First-principles data

formula	method	remark	Al-C distance in the transition state (breaking bond) [Å]	C-Rh distance in the transition state (forming bond) [Å]	magnitude of the transition state's imaginary frequency (rigid slab) [cm-1]	net Bader charge on the adsorbate in the transition state [e]	zero-point correction to the forward barrier [eV]
surface reaction Al(CH3CH(CH2)CH3)3Cl(ads) + RhCl2(ads) → Al(CH3CH(CH2)CH3)2Cl(ads) + Rh(CH3CH(CH2)CH3)Cl2(ads) on RhAl(110) with Al/Rh termination	rev-vdW-DF2	a much lower path may exist; further bonds break past the saddle	2.24	2.48	266	-1.74	0.01